DFT results

formula & space group & method & bulk elastic modulus [GPa] \\
\hline
rhombohedral LiMo4N5 & R3m, #160 & DFT (r2SCAN) & 252 \\
orthorhombic Ti3BeB5 & Pmma, #51 & DFT (r2SCAN) & 234 \\